First-principles data

r²SCAN+rVV10//rev-vdW-DF2 run on reaction Ru(CH2CHCHCH2)(PhEt)* + O* → Ru(cyclo[C(CHCH3)CHCHCHCHCH])(CH2CHCHCH2)* + OH* on Ru(0001), PhEt: ethylbenzene (remark: this method puts whole depositions too far uphill; a bond is so stretched that an adsorbate may be little more than its pieces; an adsorbate's ring lies on the surface, and has nearly left its metal) finished: reaction energy with each species adsorbed separately = -0.51 eV
rev-vdW-DF2 run on the reaction AlF2I* → AlF2* + I* on Al-terminated NiAl(100) (remark: this method puts whole depositions too far uphill) finished: reaction energy with each species adsorbed separately = -0.10 eV
r²SCAN+rVV10 run on amorphous SiO2 with 4.1 OH groups per square nanometer, reaction O-H* + O-SnBr3* → (O)2SnBr2* + HBr (later ligand exchange; following O-H* + SnBr4 → O-SnBr3* + HBr; the grafted Sn is bonded to one O of the surface), A = 1.45 nm² per surface cell (remark: not checked against measurements; one patch of a glass that a learned potential made) finished: energy of reaction to the separated products = 1.26 eV, energy of reaction to the adsorbed products (desorption not included) = 0.89 eV, desorption energy E_des (gaseous product) = 0.37 eV
RPBE//rev-vdW-DF2 run on Si3H8(ads) → SiH3SiH2SiH2(ads) + H(ads) on Mo3Si(110) (Si termination, I precoverage 5.9 nm⁻²), in-plane cell area 1.35 nm² (remark: not checked against measurements; it may split as it lands) finished: reaction energy with each species adsorbed separately = 1.26 eV
rev-vdW-DF2 run on decomposition of chemisorbed or physisorbed CH3C(CH2)CH3 to surface-bound CH3C(CH2)CH2 and H on Al/Ru-terminated RuAl(110) (remark: not checked against measurements) finished: reaction energy with each species adsorbed separately = -0.46 eV
PBE0-D3(BJ) on r²SCAN+rVV10 geometries run on TiSi2O6 in the amorphous state, reaction Si-O + NH3 → Si-NH2 + H-O of one molecule with one Si-O bond, attack at Si with 4 O nearest neighbors, breaking a typical 1.6 Å bond to O, which has 1 Si and 2 Ti neighbors and bond angles of 100° and 151° with that bond (remark: the same calculation in r2SCAN+rVV10 missed its lab check on reaction energies; a learned potential made the glass; other bonds change too; the search is unsure in glasses with a metal; the attacked bond doesn't fully break; includes a lasting rearrangement of the glass) finished: overall reaction energy from the free gas molecule and guest-free glass to the product (negative if downhill) = 0.63 eV
rev-vdW-DF2//r²SCAN+rVV10 run on (0001)-oriented GaN whose top Ga sites are 75% NH2-covered and otherwise NH3-covered, etch step *Ga + *NH2 + HI(g) → *Ga-I + NH3(g) (HI turning NH2 into NH3), surface area of 1.05 nm² per cell (remark: not checked against measurements; the polar slab has an unscreened field) finished: ΔE_rxn (separated reactants → separated products, most favourable site found) = -0.93 eV, energy change from the separated reactants to the products as adsorbed, desorption not included = -0.78 eV
r²SCAN+rVV10//rev-vdW-DF2 run on dissociation of adsorbed CH3CH2CH2CH2 into adsorbed CH3CH2CHCH2 and H on Ir(100) (remark: not checked against measurements) finished: reaction energy with each species adsorbed separately = -0.71 eV
rev-vdW-DF2 run on the reaction CH3* → CH2* + H* on Si/Ti-terminated Ti5Si3(0001) (remark: not checked against measurements; the program warned about an electronic state) finished: reaction energy with each species adsorbed separately = -0.64 eV
optB88-vdW//rev-vdW-DF2 run on SiCH3* → CH3* + Si* step on the Si-terminated Mo5Si3(110) slab (remark: not checked against measurements) finished: reaction energy with each species adsorbed separately = 0.63 eV
r²SCAN+rVV10 run on otherwise clean Ge(001)-2×1 under +1.5% in-plane strain, reaction SiH2Cl* → SiH2* + Cl* (decomposition of an adsorbed fragment; the group's Cl moves to a surface Ge atom that is three or more bonds from its site, and its Si atom bonds to a surface Ge atom that is two bonds from its site) at the two atoms of one dimer (Ge-SiH2Cl and Ge-Cl), A = 2.64 nm² per surface cell (remark: not checked against measurements) finished: ΔEr to the product at the lowest-energy site found = 0.02 eV
RPBE//r²SCAN+rVV10 run on fluorinated monoclinic ZrO2(001), with 7.5 bridging F per nm², etch step HF(g) → F (on 1 Zr) + H (on 1 O) (HF splitting its H-F bond, starting over Zr and O), 1.07 nm² cell (remark: not checked against measurements) finished: reaction energy from separated reactants to product = -0.87 eV
rev-vdW-DF2 run on the reaction NiCl2* + H* → NiCl* + HCl* on Ni/Si-terminated NiSi(111) precovered with 2.6 H per nm², 1.16 nm² cell (remark: this method puts whole depositions too far uphill; the layer rearranges into a higher form than its reference, and a lower one may exist; it may split as it lands) finished: reaction energy with each species adsorbed separately = 0.98 eV
HSE06-D3(BJ)//r²SCAN+rVV10 with a CCSD(T) cluster correction run on otherwise H-passivated Si(001)-2×1 surface with rebonded SB steps, reaction Cl* + H* → HCl(g) (recombinative desorption) at the two atoms of the upper terrace's last dimer (Si-Cl and Ge-H), A = 4.73 nm² per surface cell (remark: not checked against measurements) finished: energy of reaction to the separated products = 2.58 eV, energy of reaction to the adsorbed products (desorption not included) = 2.40 eV, desorption energy E_des (gaseous product) = 0.18 eV
RPBE//rev-vdW-DF2 run on reaction Ti(CH3)* + H* → Ti* + CH4* on Si/Ti-terminated C54-TiSi2(131) (axes a < b < c) (remark: this method puts whole depositions too far uphill) finished: reaction energy with each species adsorbed separately = -0.02 eV
rev-vdW-DF2//r²SCAN+rVV10 run on otherwise H-terminated 4H-SiC(0001), reaction SiH3CH3(g) → SiH2CH3* + H* (dissociative adsorption) at two neighbouring top atoms (bare Si and bare Si), A = 0.98 nm² per surface cell (remark: not checked against measurements; its electronic state is in doubt) finished: reaction energy relative to the separated reactants = -2.97 eV
r²SCAN+rVV10 run on Al3O3N in the amorphous state, reaction Al-N + H2 → Al-H + H-N of one molecule with one Al-N bond, reaction at Al having 1 Al–O and 3 Al–N bonds, cleaving a representative 1.89 Å bond to N that is 4-fold coordinated by Al at 82°, 88° and 114° to the cleaved bond (remark: this method missed its lab check on reaction energies; a learned potential made the glass; other bonds change too; the search is unsure in glasses with a metal; the attacked bond doesn't fully break) finished: overall reaction energy from the free gas molecule and guest-free glass to the product (negative if downhill) = 1.60 eV
r²SCAN+rVV10//rev-vdW-DF2 run on CH3OH* → CH3* + OH* on Mo(321) precovered with 6.3 I atoms/nm², in-plane cell area 1.11 nm² (remark: not checked against measurements) finished: reaction energy with each species adsorbed separately = -1.53 eV
r²SCAN+rVV10//rev-vdW-DF2 run on reaction Cu(P(CH3)3)(acac)* → Cu(CH3C(O)CHC(CH2)O)(P(CH3)3)* + H* on Al/Cu-terminated η2-CuAl(001) (axes b < c < a), acac: acetylacetonate (remark: this method puts whole depositions too far uphill; a bond is so stretched that an adsorbate may be little more than its pieces) finished: reaction energy with each species adsorbed separately = -0.66 eV
r²SCAN+rVV10//rev-vdW-DF2 run on dissociation of adsorbed Rh(CH2CHCHCH2) into adsorbed Rh(CH2CHCHCH) and H on Rh(100) (remark: this method puts whole depositions too far uphill) finished: reaction energy with each species adsorbed separately = -0.14 eV
rev-vdW-DF2 run on reaction Ta(NH2)(Cp)* → Ta(NH2)* + (Cp)* on N-terminated ε-TaN(10-11) (remark: this method puts whole depositions too far uphill) finished: reaction energy with each species adsorbed separately = 0.72 eV
RPBE//rev-vdW-DF2 run on surface reaction CH2C(O)CCHCHC* + O* ⟶ CHC(O)CCHCHC* + OH* on the Pt(111) slab (remark: not checked against measurements) finished: reaction energy with each species adsorbed separately = -0.20 eV
PBE0-D3(BJ) on r²SCAN+rVV10 geometries run on GeS2 in the amorphous state, reaction S-S + HCl → S-Cl + H-S of one molecule with one S-S bond, at one 2.06 Å bond picked for a low product, with the attacked S bonded to 1 S and 1 Ge, and the leaving S to 1 S and 1 Ge at an angle of 114° to the bond (remark: the same calculation in r2SCAN+rVV10 missed its lab check on reaction energies; a learned potential made the glass) finished: overall reaction energy from the free gas molecule and guest-free glass to the product (negative if downhill) = -0.34 eV
rev-vdW-DF2 run on reaction Al(N(CH3)2)2(dmap)* → Al(N(CH3)2)(dmap)* + N(CH3)2* on Al-terminated Ni2Al3(10-11), dmap: 1-dimethylamino-2-propoxide (remark: this method puts whole depositions too far uphill) finished: reaction energy with each species adsorbed separately = -0.49 eV
rev-vdW-DF2 run on dissociation of adsorbed SiCl3CH3 into adsorbed SiCl2CH3 and Cl on Co(0001) (remark: not checked against measurements) finished: reaction energy with each species adsorbed separately = -1.56 eV
r²SCAN+rVV10 run on porous organosilica glass (SiCOH) with Me/Si = 2/3 (simulation cell: Si27C18O45H54), reaction Si-O + H2S → Si-SH + H-O of one molecule with one Si-O bond, one bond chosen as representative, 1.63 Å long, coordination 3 O + 1 C at the attacked Si and 2 Si at the leaving O, angle at that O 143° (remark: this method missed its lab check on reaction energies; the glass is a bond-switching model) finished: overall reaction energy from the free gas molecule and guest-free glass to the product (negative if downhill) = 0.74 eV
RPBE//r²SCAN+rVV10 run on hydroxylated rutile SnO2(110), with 4.7 terminal OH and 4.7 bridging OH per nm², reaction O-H* + WF6 → O-WF5* + HF (first ligand exchange), 1.29 nm² cell (remark: not checked against measurements; sensitive to the slab's thickness) finished: overall reaction energy, from separated reactants to separated products = 0.52 eV, reaction energy ΔE, separated reactants → separated products, at the most favorable site found = 0.20 eV, E_rxn with the gaseous product still adsorbed, relative to the separated reactants = 0.25 eV, desorption energy E_des (gaseous product) = 0.27 eV
RPBE//r²SCAN+rVV10 run on pristine ZrN(100) surface, etch step ClF3(g) → Cl (on 1 Zr) + 3 F (each on 1 Zr) (ClF3 breaking its Cl-F bond), surface area of 1.36 nm² per cell (remark: not checked against measurements) finished: reaction energy from the separated reactants to the product = -14.45 eV
RPBE//rev-vdW-DF2 run on splitting of CH3OH* into CH3* and OH* on the silicon-terminated (021) face of ZrSi2 (c the shortest axis, b the longest) (remark: not checked against measurements) finished: reaction energy with each species adsorbed separately = -2.05 eV
rev-vdW-DF2//r²SCAN+rVV10 run on α-AlF3(01-12) with a single AlF3 ad-unit, ligand transfer F* + Zn(acac)2 → acac* + ZnF(acac), which hands acac to the added Al atom (originally bonded to 5 F), surface area of 1.92 nm² per cell (remark: not checked against measurements; the product has a lower form) finished: reaction energy from the most strongly bound state found to the separated products = 2.56 eV
rev-vdW-DF2 run on Al(CH3O)I2* → Al(CH3O)I* + I* step on Al-terminated D0₂₃-ZrAl3(110) (remark: this method puts whole depositions too far uphill) finished: reaction energy with each species adsorbed separately = 0.01 eV
optB88-vdW//rev-vdW-DF2 run on reaction SiH3CH3* → CH3* + SiH3* on Si-terminated PtSi(011) (axes b < a < c) precovered with 6.3 Cl per nm², in-plane cell area 1.58 nm² (remark: not checked against measurements; the surface itself rearranges) finished: reaction energy with each species adsorbed separately = 0.35 eV